lithium titanium nitride (Li2TiN2) [I-42d, tetragonal] | r2SCAN+rVV10 | volume 10.5 Å³/atom